[DFT (r2SCAN)] interstitial H near the interface of Si4O5N2 on Si(001), 2.4 Å into the Si from interface 1, bonded to 2 Si at charge +1, bonded to 1 Si at charge -1, Fermi level at the VBM of Si, against H2 molecules (remark: one site in one model; its depth differs with its charge; not checked against measurements): ΔH_f (q = +1) = 0.83 eV, ΔH_f (q = -1) = 2.03 eV
[detailed balance with unit sticking on optB88-vdW//rev-vdW-DF2] CH3CHNCH3/NiSi(111) with mixed Ni/Si termination (remark: the same calculation in rev-vdW-DF2 missed its lab check on binding energies): log10 of the rate constant for desorption in s⁻¹ at 200 °C = -4.2, log10 of the rate constant for desorption in s⁻¹ at 300 °C = -0.3, log10 of the rate constant for desorption in s⁻¹ at 400 °C = 2.5
[HSE06 on r2SCAN+rVV10 geometries] polar orthorhombic Hf0.5Zr0.5O2 (space group 29) with cation-site Al at 6.25% and compensating O vacancies on 1.56% of the O sublattice, zero external stress, single Hf15Zr15Al2O63 SQS cell, lowest-lying free (unconstrained) switching path found, 32-f.u. cell (remark: not checked against measurements): energy barrier for polarization reversal = 27.5 meV per formula unit
[RPBE//r2SCAN+rVV10] adatom-bearing Cu(111), reaction Cu(hfac)* + Hhfac(g) → Cu(hfac)2* + 0.5 H2(g) at the added Cu atom (originally bonded to 3 Cu), in-plane supercell area: 1.37 nm2 (remark: not checked against measurements; a state may be metastable; crowded by its periodic images): ΔE_uptake of the ligand = 1.26 eV
[DFT (r2SCAN)] charge-compensated Ni-doped tetragonal ZrO2 (P42/nmc) with Ni on 3.12% of cation sites and vacancies on 1.56% of O sites, fully relaxed, single Zr31NiO63 SQS (remark: not checked against measurements): one third of the trace of the optical dielectric tensor = 5.07
[hybrid DFT (HSE06)] Nb3Be2 [P4/mbm], r2SCAN structure: ρλ along the a axis at constant λ = 11.4 ×10⁻¹⁶ Ω m², product of bulk resistivity and electron mean free path for current along c, with constant mean free path = 7.79 ×10⁻¹⁶ Ω m², ρ×λ figure of merit (constant mean free path, from the isotropic average of the conductivity tensor) = 9.87 ×10⁻¹⁶ Ω m²
[HSE06 + one-dimensional multiphonon theory] monoclinic hafnium dioxide [P21/c], Re on the Hf site (Re_Hf), net magnetization 1 μB (q = -4), 0 μB (q = -5) (remark: an unsure charge correction; the repulsion is overstated; such values missed their lab check badly, and real capture can be far faster): direct non-radiative multiphonon capture cross-section for electrons at 300 K, defect initially in charge state -4 = 9.5e-22 cm², direct non-radiative multiphonon capture cross-section for electrons at 150 K, defect initially in charge state -4 = 1e-23 cm², direct non-radiative multiphonon capture cross-section for electrons at 450 K, defect initially in charge state -4 = 7.6e-21 cm², C_n (300 K, direct multiphonon capture, defect charge q = -4 before capture) = 8.9e-15 cm³/s, activation energy of the electron capture cross-section near 300 K, charge state -4 = 0.15 eV
[DFT-LDA] wurtzite GaN with 8.33% Y on the cation sublattice, fully relaxed, single Ga44Y4N48 SQS (remark: the same calculation in HSE06 missed its lab check): theoretical band-gap energy (counting any defect levels) = 2.1 eV